* Si₅C (space group P3m1): MACE-MPA-0 (machine-learned potential) lowest optical-branch frequency at the BZ center (negative for an imaginary mode) 96.84 1/cm
* TlMoOCl₄ (space group C2), under biaxial strain of +0.75% in the (100) plane: rVV10 lowest optical-branch frequency at the BZ center (negative for an imaginary mode) 30.52 1/cm
* LiTi₃ (space group P4/mmm): HSE06 lowest optical-branch frequency at the BZ center (negative for an imaginary mode) 121.6 1/cm
* ordered Hg₀.₇₅Zn₀.₂₅Se (space group I-42m): r²SCAN lowest optical-branch frequency at the BZ center (negative for an imaginary mode) 19.91 1/cm